DFT results

Within PBE, Cd2TiGeO6 [R3] (+1% biaxial strain in the (0001) plane) is found to have a lattice parameter a of 5.312 Å, a lattice parameter c of 14.96 Å, a density of 6.012 g cm⁻³, a ⟨dNN⟩ of 1.984 Å, a shortest Ti–neighbor distance in the first coordination shell of 1.931 Å and a maximum first-shell Ti–neighbour separation r_max of 2.079 Å.
FeTaS₄ [P6̄m2, No. 187] (+4.5% equibiaxial strain in (0001)) was studied in rev-vdW-DF2, where its lattice parameter a equals 3.392 Å, its lattice parameter c equals 11.37 Å, its density equals 5.352 g cm⁻³, its ⟨dNN⟩ equals 2.410 Å, its shortest Ta–neighbor distance in the first coordination shell equals 2.494 Å and its maximum first-shell Ta–neighbour separation r_max equals 2.494 Å.
Within r2SCAN, WNbCo₆ [P4/mmm, No. 123] (+3.6% equibiaxial strain in (001)) is found to have a lattice parameter a of 3.710 Å, a lattice parameter c of 6.921 Å, a density of 10.99 g cm⁻³, a ⟨dNN⟩ of 2.522 Å, a shortest Co–neighbor distance in the first coordination shell of 2.506 Å and a maximum first-shell Co–neighbour separation r_max of 2.623 Å.
Within PBE, ZrTaC2 [R-3m] is found to have a lattice parameter a of 3.241 Å, a lattice parameter c of 31.82 Å, a density of 10.20 g cm⁻³ and a ⟨dNN⟩ of 2.275 Å.
CsLaMnO₄ [P4/nmm, No. 129] was studied in PBE+U, where its lattice parameter a equals 3.910 Å and its lattice parameter c equals 14.98 Å.
Within PBE+D3(BJ), ordered TlGaS₀.₇₅Se₁.₂₅ [P3m1, No. 156] (+1% equibiaxial strain in (0001)) is found to have a lattice parameter a of 3.917 Å, a lattice parameter c of 32.02 Å, a density of 6.196 g cm⁻³, a ⟨dNN⟩ of 2.566 Å, a shortest Se–neighbor distance in the first coordination shell of 2.523 Å and a maximum first-shell Se–neighbour separation r_max of 2.687 Å.
SnSi₂Ge₃ [Cm, No. 8] was studied in PBEsol, where its lattice parameter a equals 17.67 Å, its unit cell dimension b equals 4.044 Å, its lattice parameter c equals 8.110 Å, its density equals 4.627 g cm⁻³, its ⟨dNN⟩ equals 2.431 Å and its conventional unit cell angle β equals 103.4 degrees.
PrFe₄B₄ [P4₂/n, No. 86] was studied in PBE, where its lattice parameter a equals 7.078 Å and its lattice parameter c equals 3.802 Å.